DFT results

orthorhombic FeCo5Ga6 [Immm], (001) facet, 12.0 Å film by DFT-HSE06 → vacuum work function 4.71 eV